DFT results

1. low-density amorphous structure of InGaZnO₄ at 5.53 grams per cubic centimetre, O atom (bonded to 3 In and 1 Zn; 3.80 Å from the defect) at interstitial H (charge +1; as a hydroxyl; nearest metals In at 2.6 Å, In at 2.6 Å, Zn at 2.8 Å, Ga at 3.0 Å and Ga at 3.0 Å): HSE06 on r2SCAN geometries (remark: such values missed their lab check; a learned potential made the glass) nuclear quadrupole coupling constant C_Q of ¹⁷O -1.67 MHz